Formula	Symmetry	Case	Theory	Remark	Result
gas-phase ligand-exchange reaction Ga(CH$_3$)$_3$ + SiH(CH$_3$)$_3$ → GaH(CH$_3$)$_2$ + Si(CH$_3$)$_4$	-	-	ωB97X-D3(BJ)	-	d(Ga–H) of the new bond in the first product 1.58 Å; Mayer bond index for the Ga-H bond formed in the first product 0.94; partial atomic charge (Hirshfeld) on Ga in product 1 0.47 e; length of the newly formed Si–C bond in the second product 1.88 Å; Si–C Mayer bond order in the second product (new bond) 1.12; q$_{Hirshfeld}$(Si) in product 2 0.39 e
B2 NiAl	#221	substitutional P impurity at the Ni site	DFT (PBEsol)	not checked against measurements	relaxation volume ΔV$_{rel}$ 5.0 Å3; formation energy sensitivity to equibiaxial tensile strain in the (001) plane, ∂E$_{form}$/∂ε -38 meV/%; strain derivative of the defect formation energy under uniaxial tension along [100] -11 meV/%
O-site Cl dopant in amorphous InGaZnO (In/Ga/Zn = 1/3/2)	-	site-averaged, Fermi level at the conduction band minimum (n-type limit), ½Cl$_2$ and ½O$_2$ references	hybrid DFT (HSE06)	a learned potential made the glass; not checked against measurements; some of its traps are shallow in r2SCAN, and may ionise in a larger cell	defect formation energy E^f[X^q] for q = -1 2.94 eV
gaseous VBr4⁻	-	triplet, anion of: vanadium tetrabromide	ωB97X-D3(BJ)	-	center–ligand internuclear distance R(V–Br) 2.375 Å; smallest Br–V–Br bond angle 109 degrees; θ$_{max}$(Br–V–Br) 110 degrees
BiCl⁻ formation by gas-phase elimination of atomic Cl from BiCl$_2$⁻	-	-	ωB97M-V//ωB97X-D3(BJ)	not checked against measurements	dissociation energy at 0 K 3.41 eV
amorphous In-Ga-Zn-O (In:Ga:Zn = 4:2:3)	-	O atom (bonded to 1 Ga and 3 Zn; 2.98 Å from the defect) at interstitial H (charge -1; as H on metal; nearest metals Zn at 1.7 Å, In at 2.0 Å, Zn at 2.4 Å, Ga at 3.2 Å and In at 3.2 Å)	HSE06 on r2SCAN geometries	such values missed their lab check; a learned potential made the glass; usually not the lowest form at this charge	electric quadrupole coupling constant C_Q of the O-17 nucleus -1.58 MHz
a-SiO$_2$ (4.1 OH/nm²)	-	reaction WF6 → WF5* + F* at a full inhibitor layer of (dimethylamino)trimethylsilane (bound by SiMe3(NMe2) + H* → SiC3H9* + C2H7N; 2.8 per nm²), cell footprint 1.45 nm²	HSE06-D3(BJ)//r2SCAN+rVV10	not checked against measurements; one patch of a glass that a learned potential made; the slab has a lower form	reaction energy before product desorption, relative to the separated reactants 0.58 eV
the reaction CH* → C* + H* on Mo(111)	-	-	rev-vdW-DF2	not checked against measurements	reaction energy for separately adsorbed reactants and products 0.03 eV